Simulation summary

compound; system; method; remark; result
surface-bound CH₃C on the Si-terminated (112) plane of tetragonal-phase MoSi₂; 1.24 nm² surface supercell; rev-vdW-DF2; not checked against measurements; "mean reaction energy per adsorbate for forming the adlayer from CH₄(g) and H₂(g), at 0.8 nm⁻² 1.38 eV; mean reaction energy per adsorbate for forming the adlayer from CH₄(g) and H₂(g), at 2.4 nm⁻² 1.33 eV; mean reaction energy per adsorbate for forming the adlayer from CH₄(g) and H₂(g), at 9.7 nm⁻² 2.28 eV"
layer of adsorbed SiCl on Si-terminated ZrSi₂(021) (lattice parameters c < a < b); 0.92 nm² surface supercell; RPBE//rev-vdW-DF2; not checked against measurements; "integral formation energy per adsorbate at 8.7 nm⁻² coverage, vs. SiH₄(g), HCl(g) and H₂(g) -0.47 eV; integral formation energy per adsorbate at 9.8 nm⁻² coverage, vs. SiH₄(g), HCl(g) and H₂(g) -0.37 eV"
adsorbed layer of Si atoms on Mo(111); 1.2 nm² surface supercell; optB88-vdW//rev-vdW-DF2; -; mean reaction energy per adsorbate for forming the adlayer from SiH₄(g) and H₂(g), at 17.5 nm⁻² -0.75 eV
NH-covered Si-terminated IrSi(011) (cell axes b < a < c); 1.57 nm² surface supercell; optB88-vdW//rev-vdW-DF2; "not checked against measurements; the surface itself rearranges"; mean reaction energy per adsorbate for forming the adlayer from NH₃(g) and H₂(g), at 10.2 nm⁻² 0.21 eV
CH₃O on CoSi(100) with mixed Co/Si termination; 1.17 nm² surface supercell; rev-vdW-DF2; "not checked against measurements; the surface itself rearranges; lies above a mixture of thinner and denser layers in rev-vdW-DF2"; integral formation energy per adsorbate at 7.7 nm⁻² coverage, vs. CH₄(g), H₂O(g) and H₂(g) 0.44 eV
adsorbed layer of H atoms on Rh(111); 1.01 nm² surface supercell; RPBE//rev-vdW-DF2; -; "adlayer formation energy per adsorbate at 13.9/nm², with gas-phase H₂ as the reference state -0.34 eV; adlayer formation energy per adsorbate at 15.9/nm², with gas-phase H₂ as the reference state -0.34 eV; adlayer formation energy per adsorbate at 19.9/nm², with gas-phase H₂ as the reference state -0.21 eV; adlayer formation energy per adsorbate at 23.8/nm², with gas-phase H₂ as the reference state -0.13 eV"
adlayer of TiCp on Al-terminated Al3Ti(110); 1.4 nm² surface supercell; RPBE//rev-vdW-DF2; "not checked against measurements; the program warned about an electronic state"; "adlayer formation energy per adsorbate at 1.4/nm², with bulk Ti, gaseous CH₄ and gaseous H₂ as reference states 5.18 eV; adlayer formation energy per adsorbate at 4.3/nm², with bulk Ti, gaseous CH₄ and gaseous H₂ as reference states 5.96 eV"
I adatom overlayer on Si-terminated WSi₂(112) (tetragonal phase); 1.24 nm² surface supercell; rev-vdW-DF2; not checked against measurements; "adlayer formation energy per adsorbate at 0.8/nm², with gas-phase I2 as the reference state -1.63 eV; adlayer formation energy per adsorbate at 1.6/nm², with gas-phase I2 as the reference state -1.63 eV; adlayer formation energy per adsorbate at 3.2/nm², with gas-phase I2 as the reference state -1.59 eV; adlayer formation energy per adsorbate at 4.8/nm², with gas-phase I2 as the reference state -1.55 eV"
an adlayer of Cp on Al/Sc-terminated Al3Sc(111); 1.16 nm² cell; rev-vdW-DF2; not checked against measurements; "mean reaction energy per adsorbate for forming the adlayer from CH₄(g) and H₂(g), at 0.9 nm⁻² 4.34 eV; mean reaction energy per adsorbate for forming the adlayer from CH₄(g) and H₂(g), at 1.7 nm⁻² 4.43 eV; mean reaction energy per adsorbate for forming the adlayer from CH₄(g) and H₂(g), at 2.6 nm⁻² 4.52 eV"
CH overlayer on Co(0001); 0.85 nm² surface supercell; rev-vdW-DF2; not checked against measurements; "mean reaction energy per adsorbate for forming the adlayer from CH₄(g) and H₂(g), at 1.2 nm⁻² 1.01 eV; mean reaction energy per adsorbate for forming the adlayer from CH₄(g) and H₂(g), at 4.7 nm⁻² 0.97 eV; mean reaction energy per adsorbate for forming the adlayer from CH₄(g) and H₂(g), at 7.1 nm⁻² 0.97 eV; mean reaction energy per adsorbate for forming the adlayer from CH₄(g) and H₂(g), at 10.6 nm⁻² 1.05 eV; mean reaction energy per adsorbate for forming the adlayer from CH₄(g) and H₂(g), at 14.1 nm⁻² 1.16 eV; mean reaction energy per adsorbate for forming the adlayer from CH₄(g) and H₂(g), at 16.5 nm⁻² 1.28 eV"
NH overlayer on C54 TiSi₂(131) (mixed Si/Ti termination, a < b < c); 1.11 nm² surface supercell; rev-vdW-DF2; "not checked against measurements; the surface itself rearranges"; "mean reaction energy per adsorbate for forming the adlayer from NH₃(g) and H₂(g), at 10.9 nm⁻² -0.65 eV; mean reaction energy per adsorbate for forming the adlayer from NH₃(g) and H₂(g), at 12.7 nm⁻² -0.58 eV; mean reaction energy per adsorbate for forming the adlayer from NH₃(g) and H₂(g), at 14.5 nm⁻² -0.49 eV; mean reaction energy per adsorbate for forming the adlayer from NH₃(g) and H₂(g), at 16.3 nm⁻² -0.42 eV"
adsorbed layer of (CH₃)₃CN on Si-terminated Mo₅Si₃(110); 1.68 nm² surface supercell; rev-vdW-DF2; "not checked against measurements; the surface itself rearranges; a forced packing, past saturation"; integral formation energy per adsorbate at 4.8 nm⁻² coverage, vs. CH₄(g), NH₃(g) and H₂(g) 2.71 eV
CHC overlayer on Ir(111); 1.03 nm² surface supercell; rev-vdW-DF2; "the surface itself rearranges; at best metastable in rev-vdW-DF2; lies above a mixture of thinner and denser layers in rev-vdW-DF2"; mean reaction energy per adsorbate for forming the adlayer from CH₄(g) and H₂(g), at 7.8 nm⁻² 3.35 eV
an adlayer of Cp on Al-terminated θ-CuAl2(001); 1.83 nm² cell; r2SCAN+rVV10//rev-vdW-DF2; not checked against measurements; "mean reaction energy per adsorbate for forming the adlayer from CH₄(g) and H₂(g), at 0.5 nm⁻² 5.75 eV; mean reaction energy per adsorbate for forming the adlayer from CH₄(g) and H₂(g), at 1.1 nm⁻² 5.76 eV; mean reaction energy per adsorbate for forming the adlayer from CH₄(g) and H₂(g), at 1.6 nm⁻² 5.77 eV; mean reaction energy per adsorbate for forming the adlayer from CH₄(g) and H₂(g), at 2.2 nm⁻² 5.78 eV; mean reaction energy per adsorbate for forming the adlayer from CH₄(g) and H₂(g), at 2.7 nm⁻² 5.75 eV; mean reaction energy per adsorbate for forming the adlayer from CH₄(g) and H₂(g), at 3.8 nm⁻² 6.14 eV"
H-adatom-covered HfSi(210) (Si-terminated, axes b < c < a); 1.07 nm² surface supercell; r2SCAN+rVV10//rev-vdW-DF2; not checked against measurements; "adlayer formation energy per adsorbate at 16.8/nm², with gas-phase H₂ as the reference state -0.15 eV; adlayer formation energy per adsorbate at 20.6/nm², with gas-phase H₂ as the reference state -0.08 eV"
adsorbed layer of N atoms on Ru(0001); 1.02 nm² surface supercell; rev-vdW-DF2; -; "adlayer formation energy per adsorbate at 1.0/nm², with gas-phase N₂ as the reference state -1.21 eV; adlayer formation energy per adsorbate at 3.9/nm², with gas-phase N₂ as the reference state -1.06 eV; adlayer formation energy per adsorbate at 5.9/nm², with gas-phase N₂ as the reference state -0.85 eV; adlayer formation energy per adsorbate at 7.9/nm², with gas-phase N₂ as the reference state -0.65 eV; adlayer formation energy per adsorbate at 9.8/nm², with gas-phase N₂ as the reference state -0.42 eV; adlayer formation energy per adsorbate at 11.8/nm², with gas-phase N₂ as the reference state -0.23 eV"
Al/Ni-terminated NiAl(110) bearing a Cp adlayer; 0.94 nm² surface supercell; r2SCAN+rVV10//rev-vdW-DF2; "not checked against measurements; a forced packing, past saturation"; mean reaction energy per adsorbate for forming the adlayer from CH₄(g) and H₂(g), at 6.4 nm⁻² 7.61 eV
Si-terminated Mo₃Si(110) with an adlayer of C atoms; 1.35 nm² surface supercell; r2SCAN+rVV10//rev-vdW-DF2; not checked against measurements; mean reaction energy per adsorbate for forming the adlayer from CH₄(g) and H₂(g), at 0.7 nm⁻² 2.68 eV
an adlayer of acac on Al/Co-terminated CoAl(110); 1.6 nm² cell, acac: acetylacetonate; rev-vdW-DF2; "not checked against measurements; the surface itself rearranges"; integral formation energy per adsorbate at 3.8 nm⁻² coverage, vs. CH₄(g), H₂O(g) and H₂(g) 4.30 eV
an adlayer of atomic O on Co/Si-terminated CoSi2(110); 1.21 nm² cell; r2SCAN+rVV10//rev-vdW-DF2; "not checked against measurements; the surface itself rearranges; at best metastable in rev-vdW-DF2; may be far too high, as forms that rebuild the surface were set aside"; adlayer formation energy per adsorbate at 17.3/nm², with gas-phase O₂ as the reference state -3.65 eV
overlayer of Ta atoms on ε-TaN(101̄1) (N termination); 1.12 nm² surface supercell; r2SCAN+rVV10//rev-vdW-DF2; not checked against measurements; "average formation energy per adsorbate with respect to solid Ta, 0.9 adsorbates/nm² 1.78 eV; average formation energy per adsorbate with respect to solid Ta, 14.3 adsorbates/nm² 0.50 eV"
C₂H₅ on RhAl(110) with mixed Al/Rh termination; 1.01 nm² surface supercell; r2SCAN+rVV10//rev-vdW-DF2; not checked against measurements; "mean reaction energy per adsorbate for forming the adlayer from CH₄(g) and H₂(g), at 7.9 nm⁻² 1.79 eV; mean reaction energy per adsorbate for forming the adlayer from CH₄(g) and H₂(g), at 8.9 nm⁻² 2.04 eV"
adlayer of atomic Sc on Sc/Si-terminated ScSi(010) (axes c < a < b); 1.16 nm² surface supercell; r2SCAN+rVV10//rev-vdW-DF2; "not checked against measurements; may include the slab's own magnetism"; average formation energy per adsorbate with respect to solid Sc, 6.9 adsorbates/nm² 0.19 eV
CH₃C adlayer/TiSi(210) (Si-terminated, b < c < a); 0.97 nm² surface supercell; optB88-vdW//rev-vdW-DF2; not checked against measurements; "mean reaction energy per adsorbate for forming the adlayer from CH₄(g) and H₂(g), at 1.0 nm⁻² 1.66 eV; mean reaction energy per adsorbate for forming the adlayer from CH₄(g) and H₂(g), at 2.1 nm⁻² 1.66 eV; mean reaction energy per adsorbate for forming the adlayer from CH₄(g) and H₂(g), at 3.1 nm⁻² 1.65 eV; mean reaction energy per adsorbate for forming the adlayer from CH₄(g) and H₂(g), at 4.1 nm⁻² 1.65 eV; mean reaction energy per adsorbate for forming the adlayer from CH₄(g) and H₂(g), at 5.1 nm⁻² 1.77 eV; mean reaction energy per adsorbate for forming the adlayer from CH₄(g) and H₂(g), at 6.2 nm⁻² 1.86 eV"